First-principles data

At the rev-vdW-DF2 level, CN adsorbed on Rh(100) shows a total net Bader charge summed over the adsorbate atoms of -0.66 e, a work function change upon adsorption at one adsorbate per 1.16 nm² of 0.17 eV and a highest harmonic vibrational frequency of the adsorbate of 1428 cm⁻¹.

At the rev-vdW-DF2 level, CCHCHCHCC adsorbed on the Ir(100) surface shows a total net Bader charge summed over the adsorbate atoms of -0.95 e, a work function change upon adsorption at one adsorbate per 1.19 nm² of -0.66 eV and a highest harmonic vibrational frequency of the adsorbate of 3031 cm⁻¹.